Relaxed structures from a DFT study of interstitial H at the As core of the 30° Shockley partial in AlAs (F-43m)

They can include metastable forms and reference structures, such as a clean host or a free molecule. Learned potentials proposed many of the starting structures, and made any amorphous part.

The defect in the dipole's cell (Al288As288H, charge +3), relaxed in r2SCAN:
577
Lattice="21.4726 -19.6914 0.9582 20.3661 19.6914 -0.876 0 0 16.0645" pbc="T T T"
As 12.515 9.403 -0.368
Al 14.848 10.217 -0.26
Al 28.773 10.257 -0.314
As 14.872 12.693 -0.252
As 17.219 6.139 -0.199
As 24.187 6.139 -0.155
Al 19.537 6.952 -0.162
Al 26.484 6.979 -0.206
As 19.515 9.411 -0.19
As 26.468 9.423 -0.227
Al 21.834 10.23 -0.18
As 21.84 12.687 -0.159
Al 17.21 13.501 -0.176
Al 24.157 13.512 -0.184
As 21.945 2.856 -0.066
Al 17.28 3.681 -0.124
Al 24.238 3.688 -0.081
As 17.266 15.97 -0.105
As 24.192 15.967 -0.118
Al 19.61 16.802 -0.071
Al 15.172 0.405 0.043
As 12.901 -0.431 0.129
As 19.779 -0.415 0.066
As 26.743 -0.432 0.107
Al 22.081 0.403 0.067
Al 28.993 0.47 0.102
As 24.589 -3.7 0.223
Al 19.904 -2.869 0.176
Al 12.98 -2.889 0.258
Al 26.904 -2.894 0.273
As 29.337 -6.98 0.402
Al 10.733 -6.219 0.444
As 31.684 -3.641 0.417
Al 31.663 -6.149 0.497
As 10.726 -3.799 0.465
As 8.409 -6.999 0.588
Al 6.139 -2.881 0.717
Al 34.045 -2.913 0.757
As 6.211 -0.422 0.888
Al 3.957 0.424 0.924
As 34.283 -0.422 1.016
As 41.231 -0.423 1.033
Al 38.946 0.424 1.069
As 4.244 2.874 1.192
Al 6.617 3.651 1.285
Al 34.605 3.806 1.419
As 6.66 6.122 1.377
As 34.602 6.229 1.483
Al 32.251 0.675 1.597
Al 9.006 6.903 1.559
Al 11.345 10.227 1.62
As 11.437 2.8 1.684
As 32.281 3.051 1.663
As 13.708 6.125 1.717
Al 29.946 7.033 1.677
As 29.945 9.465 1.68
As 9.475 -0.564 1.847
Al 13.75 3.659 1.796
As 27.659 6.17 1.797
Al 16.034 6.944 1.794
As 16.022 9.411 1.76
As 22.993 9.41 1.826
Al 18.349 10.224 1.814
Al 25.303 10.235 1.789
As 18.366 12.688 1.833
As 25.302 12.683 1.811
As 18.46 2.86 1.907
As 25.41 2.859 1.935
Al 20.769 3.679 1.928
Al 27.677 3.728 1.87
As 20.708 6.134 1.855
Al 23.016 6.957 1.85
Al 20.693 13.509 1.856
As 20.744 15.97 1.927
Al 23.073 16.806 1.914
Al 21.092 -15.982 2.142
As 16.3 -0.413 2.091
As 23.271 -0.426 2.087
Al 11.641 0.359 2.099
Al 18.603 0.407 2.063
Al 25.558 0.41 2.09
As 18.76 -16.813 2.165
As 21.15 -13.525 2.23
Al 23.481 -12.71 2.249
As 21.088 -3.692 2.191
Al 16.426 -2.866 2.203
Al 23.398 -2.882 2.21
As 30.205 -0.416 2.152
Al 16.556 -12.661 2.282
As 16.542 -10.219 2.314
As 23.497 -10.248 2.282
Al 18.86 -9.409 2.275
Al 25.827 -9.447 2.333
As 18.83 -6.957 2.261
As 25.819 -6.978 2.311
Al 14.178 -6.139 2.332
Al 21.146 -6.148 2.255
As 14.126 -3.688 2.283
As 28.113 -3.697 2.311
Al 11.893 -9.411 2.443
Al 28.144 -6.176 2.388
Al 9.538 -2.873 2.44
Al 30.44 -2.899 2.374
As 30.496 -10.301 2.479
As 11.874 -6.971 2.465
As 32.837 -6.972 2.532
Al 7.246 -6.188 2.613
Al 35.178 -6.188 2.706
As 7.26 -3.752 2.683
As 35.229 -3.704 2.77
Al 37.59 -2.9 2.864
As 2.844 -0.421 2.943
Al 7.545 0.382 2.875
As 37.754 -0.429 3.05
Al 0.558 0.419 2.986
Al 35.507 0.479 3.066
As 7.801 2.824 3.301
As 35.683 2.91 3.396
Al 33.446 7.028 3.514
Al 10.173 3.573 3.61
As 10.181 6.063 3.601
As 12.514 9.4 3.649
Al 31.078 3.824 3.69
As 31.124 6.241 3.667
Al 12.508 6.916 3.701
Al 28.777 10.261 3.703
As 14.95 2.849 3.839
As 17.212 6.131 3.818
Al 26.486 6.981 3.809
As 19.513 9.409 3.827
As 26.471 9.426 3.789
Al 14.846 10.214 3.756
Al 21.833 10.23 3.836
As 14.869 12.691 3.765
Al 17.206 13.498 3.84
Al 24.162 13.515 3.832
As 21.95 2.856 3.947
As 28.847 2.899 3.882
Al 17.271 3.671 3.894
Al 24.241 3.689 3.934
As 24.189 6.14 3.86
Al 19.533 6.949 3.854
As 21.843 12.689 3.858
As 17.259 15.967 3.91
As 24.205 15.973 3.905
Al 19.6 16.799 3.944
As 22.225 -16.814 4.142
As 19.805 -0.419 4.069
As 26.74 -0.433 4.122
Al 15.092 0.398 4.082
Al 22.098 0.404 4.077
Al 28.991 0.469 4.118
Al 17.646 -15.96 4.189
Al 24.567 -15.992 4.163
Al 20.008 -12.692 4.245
As 17.611 -3.692 4.205
As 24.588 -3.701 4.237
Al 19.915 -2.873 4.188
As 12.777 -0.429 4.179
As 17.683 -13.51 4.275
As 24.631 -13.531 4.258
Al 26.971 -12.732 4.331
As 20.012 -10.237 4.279
Al 15.384 -9.409 4.331
Al 22.335 -9.426 4.286
As 15.357 -6.964 4.32
As 22.316 -6.967 4.27
Al 24.638 -6.166 4.305
Al 17.667 -6.144 4.269
Al 12.951 -2.877 4.294
Al 26.903 -2.895 4.288
As 26.995 -10.261 4.354
As 13.072 -10.235 4.415
As 29.337 -6.976 4.419
As 31.685 -3.639 4.432
Al 29.33 -9.463 4.463
Al 10.697 -6.134 4.477
Al 31.664 -6.147 4.512
As 10.648 -3.672 4.489
As 8.402 -6.991 4.606
Al 6.165 -2.898 4.725
Al 34.047 -2.912 4.772
As 6.355 -0.435 4.88
As 34.288 -0.421 5.03
As 41.204 -0.426 5.044
Al 4.052 0.413 4.952
Al 38.928 0.427 5.082
As 4.254 2.87 5.21
Al 6.611 3.672 5.286
Al 34.606 3.805 5.436
As 6.659 6.137 5.392
As 34.602 6.228 5.501
Al 32.253 0.674 5.614
Al 9.005 6.911 5.572
Al 11.345 10.23 5.635
As 11.395 2.775 5.705
As 32.281 3.05 5.679
As 13.695 6.107 5.735
Al 29.945 7.026 5.691
As 29.946 9.457 5.693
Al 13.736 3.636 5.813
As 27.658 6.166 5.813
Al 16.026 6.933 5.81
As 16.016 9.402 5.775
As 22.991 9.407 5.842
Al 18.345 10.219 5.83
Al 25.301 10.228 5.805
As 18.362 12.684 5.848
As 25.295 12.675 5.831
As 18.468 2.859 5.918
Al 20.774 3.68 5.941
Al 27.676 3.725 5.886
As 20.709 6.134 5.87
Al 23.017 6.955 5.865
Al 20.689 13.506 5.871
As 20.734 15.968 5.941
Al 23.06 16.807 5.925
As 25.409 2.858 5.951
As 16.348 -0.425 6.057
As 23.271 -0.427 6.105
Al 18.636 0.407 6.056
Al 25.558 0.409 6.108
As 18.755 -16.811 6.182
Al 21.087 -15.979 6.159
As 21.147 -13.522 6.246
As 21.09 -3.692 6.209
Al 16.447 -2.877 6.205
Al 23.4 -2.883 6.226
As 30.205 -0.416 6.168
Al 11.657 0.367 6.244
Al 16.557 -12.663 6.298
Al 23.477 -12.706 6.265
As 16.542 -10.221 6.331
As 23.495 -10.245 6.298
Al 18.861 -9.41 6.291
As 18.832 -6.959 6.279
As 25.818 -6.977 6.328
Al 14.194 -6.165 6.334
Al 21.147 -6.149 6.271
As 14.154 -3.718 6.269
As 28.113 -3.697 6.327
Al 11.901 -9.444 6.43
Al 25.826 -9.446 6.352
As 11.894 -7.012 6.424
Al 28.144 -6.175 6.404
Al 30.439 -2.899 6.39
As 30.496 -10.295 6.495
As 32.836 -6.971 6.548
Al 7.241 -6.212 6.637
Al 9.546 -3.016 6.611
Al 35.178 -6.188 6.722
As 7.235 -3.773 6.72
As 35.227 -3.704 6.786
Al 37.588 -2.9 6.881
As 2.825 -0.418 6.921
Al 0.541 0.422 6.978
Al 7.353 0.423 6.982
As 37.752 -0.429 7.069
Al 35.505 0.478 7.085
As 9.537 -0.614 7.255
As 7.777 2.846 7.314
As 35.682 2.908 7.413
Al 33.445 7.032 7.531
Al 10.167 3.585 7.638
As 10.174 6.07 7.615
Al 31.078 3.824 7.706
As 31.124 6.242 7.683
Al 12.507 6.918 7.717
As 12.513 9.4 7.664
Al 28.772 10.239 7.719
As 14.972 2.85 7.848
As 17.218 6.137 7.832
Al 26.483 6.973 7.826
As 19.513 9.409 7.842
As 26.466 9.416 7.805
Al 14.846 10.214 7.771
As 14.869 12.691 7.78
Al 24.15 13.503 7.85
As 28.848 2.898 7.898
Al 17.286 3.68 7.905
As 24.187 6.137 7.876
Al 19.537 6.951 7.869
Al 21.831 10.226 7.852
As 21.834 12.683 7.874
Al 17.206 13.499 7.856
As 17.259 15.968 7.926
As 24.169 15.958 7.92
As 21.948 2.855 7.964
Al 24.24 3.686 7.95
Al 19.601 16.801 7.961
As 12.997 -0.471 8.134
As 19.797 -0.418 8.089
As 26.741 -0.433 8.139
Al 15.243 0.407 8.065
Al 22.093 0.403 8.095
Al 28.992 0.468 8.134
As 22.222 -16.813 8.157
Al 17.644 -15.96 8.207
Al 24.564 -15.99 8.178
As 17.611 -3.692 8.223
Al 19.915 -2.872 8.205
As 17.682 -13.51 8.292
As 24.629 -13.529 8.272
Al 20.007 -12.691 8.263
As 20.011 -10.236 8.297
Al 15.382 -9.412 8.349
Al 22.335 -9.426 8.304
As 15.357 -6.967 8.34
As 22.316 -6.967 8.288
Al 24.637 -6.165 8.323
Al 17.667 -6.145 8.286
As 24.588 -3.701 8.255
Al 13.024 -2.931 8.293
Al 26.903 -2.895 8.305
Al 26.969 -12.735 8.353
As 26.994 -10.263 8.374
As 13.065 -10.228 8.432
As 29.335 -6.977 8.436
As 31.683 -3.639 8.449
Al 29.328 -9.464 8.481
Al 10.752 -6.309 8.475
Al 31.662 -6.148 8.529
As 10.786 -3.904 8.48
As 8.409 -7.017 8.622
Al 6.11 -2.905 8.742
Al 34.045 -2.912 8.789
As 6.139 -0.437 8.906
As 34.284 -0.421 9.047
Al 3.901 0.437 8.982
As 41.215 -0.423 9.059
Al 38.934 0.426 9.097
As 4.235 2.879 9.232
Al 6.607 3.661 9.32
As 6.655 6.127 9.416
Al 34.604 3.805 9.452
As 34.6 6.228 9.518
Al 32.249 0.674 9.628
Al 9.003 6.907 9.594
As 11.447 2.806 9.696
As 32.28 3.05 9.696
As 13.71 6.127 9.747
Al 29.945 7.023 9.71
As 29.947 9.453 9.713
Al 11.344 10.228 9.651
As 9.592 -0.627 9.799
Al 13.77 3.664 9.822
As 27.658 6.165 9.83
Al 16.037 6.945 9.825
As 16.021 9.41 9.791
Al 18.348 10.222 9.846
Al 25.304 10.232 9.821
As 25.302 12.681 9.842
As 18.469 2.861 9.935
Al 27.676 3.724 9.903
As 20.71 6.136 9.886
Al 23.019 6.957 9.882
As 22.994 9.41 9.858
As 18.362 12.686 9.865
Al 20.688 13.506 9.889
As 25.409 2.857 9.968
Al 20.776 3.681 9.958
As 20.73 15.966 9.96
Al 23.055 16.802 9.95
As 16.355 -0.422 10.108
As 23.271 -0.426 10.122
Al 11.796 0.388 10.063
Al 18.643 0.41 10.091
Al 25.558 0.409 10.124
As 18.754 -16.811 10.199
Al 21.086 -15.979 10.176
As 21.089 -3.691 10.226
Al 16.458 -2.876 10.231
Al 23.399 -2.882 10.244
As 30.203 -0.417 10.185
As 21.146 -13.522 10.264
Al 16.556 -12.663 10.315
Al 23.476 -12.708 10.283
As 16.541 -10.221 10.349
As 23.495 -10.246 10.315
Al 18.859 -9.41 10.309
As 18.831 -6.958 10.297
As 25.817 -6.977 10.346
Al 21.146 -6.148 10.288
As 14.166 -3.719 10.311
As 28.112 -3.697 10.344
Al 25.825 -9.446 10.371
Al 14.2 -6.17 10.36
Al 28.143 -6.175 10.422
Al 9.579 -3.037 10.413
Al 30.439 -2.899 10.407
As 30.494 -10.299 10.512
Al 11.908 -9.46 10.472
As 11.908 -7.034 10.486
As 32.836 -6.972 10.564
Al 7.248 -6.2 10.644
Al 35.177 -6.189 10.738
As 7.257 -3.753 10.706
As 35.226 -3.704 10.802
Al 7.474 0.381 10.817
Al 37.586 -2.9 10.897
As 2.793 -0.425 10.978
Al 0.52 0.423 11.019
As 37.75 -0.428 11.083
Al 35.503 0.48 11.1
As 7.829 2.798 11.314
As 35.68 2.911 11.431
Al 10.204 3.572 11.646
As 10.185 6.06 11.628
Al 33.448 7.023 11.554
Al 31.078 3.822 11.725
As 31.125 6.239 11.702
Al 12.513 6.919 11.732
As 12.514 9.401 11.68
Al 28.776 10.255 11.733
As 17.218 6.137 11.849
Al 26.486 6.979 11.842
As 26.47 9.424 11.821
Al 14.847 10.216 11.788
As 14.868 12.691 11.797
As 14.964 2.855 11.867
As 28.847 2.898 11.916
Al 17.284 3.677 11.923
As 24.189 6.14 11.893
Al 19.538 6.952 11.886
As 19.516 9.411 11.859
Al 21.835 10.231 11.868
As 21.844 12.69 11.889
Al 17.205 13.498 11.873
Al 24.162 13.514 11.864
As 17.256 15.967 11.943
As 24.205 15.972 11.93
As 21.95 2.857 11.981
Al 24.241 3.689 11.967
Al 19.596 16.798 11.98
As 12.86 -0.445 12.137
As 19.807 -0.417 12.114
Al 15.155 0.404 12.078
Al 22.1 0.405 12.115
As 22.217 -16.812 12.177
Al 17.642 -15.959 12.224
Al 24.56 -15.988 12.204
As 17.616 -3.692 12.248
Al 19.919 -2.872 12.225
As 26.739 -0.432 12.157
Al 28.99 0.468 12.152
As 17.68 -13.508 12.31
As 24.627 -13.528 12.293
Al 20.005 -12.69 12.28
As 20.009 -10.235 12.315
Al 22.333 -9.425 12.32
As 22.314 -6.965 12.305
Al 24.636 -6.164 12.34
Al 17.669 -6.144 12.306
As 24.586 -3.7 12.272
Al 12.985 -2.902 12.302
Al 26.901 -2.894 12.322
Al 26.969 -12.737 12.375
As 26.995 -10.265 12.391
Al 15.385 -9.412 12.37
As 15.36 -6.967 12.365
As 13.074 -10.242 12.463
Al 29.329 -9.465 12.498
As 29.336 -6.978 12.452
Al 10.722 -6.203 12.476
Al 31.663 -6.148 12.545
As 10.701 -3.757 12.46
As 31.684 -3.639 12.465
As 8.406 -6.997 12.635
Al 6.159 -2.882 12.753
Al 34.046 -2.912 12.806
H 9.323 -0.606 12.766
As 6.321 -0.417 12.876
Al 4.023 0.413 12.962
As 34.288 -0.421 13.065
As 41.192 -0.427 13.085
Al 38.92 0.428 13.118
As 4.258 2.866 13.238
Al 6.632 3.63 13.327
As 6.667 6.107 13.422
Al 34.605 3.806 13.473
As 34.601 6.23 13.544
Al 9.008 6.9 13.607
Al 32.254 0.674 13.65
As 11.44 2.812 13.731
As 32.281 3.05 13.714
Al 29.945 7.03 13.725
As 29.945 9.462 13.727
Al 11.345 10.227 13.668
Al 13.765 3.666 13.845
As 13.71 6.129 13.766
As 27.658 6.168 13.846
Al 16.038 6.946 13.842
As 16.022 9.412 13.807
Al 25.303 10.232 13.837
Al 27.676 3.727 13.92
As 20.71 6.135 13.903
Al 23.018 6.957 13.898
As 22.993 9.409 13.874
Al 18.35 10.224 13.862
As 18.365 12.689 13.88
As 25.298 12.679 13.86
Al 20.693 13.509 13.903
As 18.466 2.861 13.953
As 25.408 2.859 13.985
Al 20.773 3.68 13.975
As 20.741 15.97 13.971
Al 23.069 16.808 13.957
As 16.325 -0.416 14.105
As 23.268 -0.425 14.145
Al 18.62 0.408 14.097
Al 25.556 0.41 14.143
As 18.752 -16.811 14.215
Al 21.083 -15.978 14.194
As 21.087 -3.69 14.248
Al 16.439 -2.869 14.242
As 30.206 -0.416 14.201
Al 11.777 0.402 14.163
As 21.145 -13.521 14.28
Al 16.556 -12.661 14.335
Al 23.475 -12.705 14.3
As 23.495 -10.244 14.331
Al 18.859 -9.408 14.328
As 18.829 -6.956 14.318
Al 21.145 -6.147 14.307
As 14.142 -3.702 14.314
Al 23.398 -2.882 14.262
As 9.567 -0.617 14.277
As 16.54 -10.218 14.372
Al 25.826 -9.446 14.386
As 25.818 -6.977 14.361
Al 14.187 -6.153 14.371
Al 28.144 -6.176 14.437
As 28.113 -3.697 14.36
Al 30.439 -2.899 14.423
As 30.497 -10.304 14.526
Al 11.899 -9.43 14.474
As 11.886 -6.995 14.474
Al 9.57 -3.047 14.539
As 32.836 -6.973 14.58
Al 7.242 -6.2 14.667
As 7.244 -3.76 14.739
Al 35.177 -6.188 14.755
As 35.227 -3.704 14.819
Al 37.588 -2.901 14.915
As 2.83 -0.419 14.949
Al 0.547 0.42 15.011
Al 7.451 0.384 15.004
As 37.753 -0.43 15.108
Al 35.506 0.476 15.121
As 7.813 2.816 15.355
As 35.683 2.906 15.447
As 10.182 6.063 15.647
Al 33.441 7.047 15.57
Al 10.193 3.572 15.684
Al 31.079 3.828 15.74
As 31.124 6.247 15.717
Al 12.51 6.92 15.751
As 14.965 2.857 15.887
As 28.849 2.901 15.931
As 22.226 -16.814 16.186
Al 17.645 -15.961 16.241
Al 24.571 -15.992 16.209
As 17.683 -13.511 16.326
As 24.632 -13.532 16.302
Al 20.008 -12.692 16.297
As 20.013 -10.237 16.33
Al 22.335 -9.426 16.337
As 22.317 -6.967 16.32
Al 17.658 -6.137 16.322
As 17.596 -3.683 16.263
Al 26.976 -12.744 16.379
As 26.997 -10.27 16.401
Al 15.377 -9.399 16.386
As 15.345 -6.952 16.381
Al 24.638 -6.164 16.355
As 13.058 -10.209 16.478
Al 29.33 -9.468 16.512
